DFT results

gaseous V(OiPr)3⁺ (doublet, cation of: triisopropoxovanadium) was studied in ωB97X-D3(BJ), where its V-O distance (center to ligand) equals 1.687 Å, its smallest O-V-O angle equals 117 degrees and its largest O-V-O angle equals 118 degrees.